DFT results

| crystal | space group | system | method | average κ_L at 300 K (HSE06, BTE) [W/m-K] | smallest principal value of the HSE06 BTE lattice thermal conductivity tensor at 300 K [W/m-K] | highest-to-lowest directional ratio of lattice thermal conductivity κ_l at 300 K obtained by solving the BTE with HSE06 | mode-averaged relative phonon linewidth ⟨Γ/ω⟩ (HSE06 + BTE, 300 K) [%] | coherence fraction κ_C/κ_L at 300 K (HSE06, BTE) [%] |
|---|---|---|---|---|---|---|---|---|
| orthorhombic OsSbS | Fdd2 | temperature: 300 | Boltzmann equation in the hybrid HSE06 | 28.45 | 24.00 | 1.34 | 0.33 | 0.58 |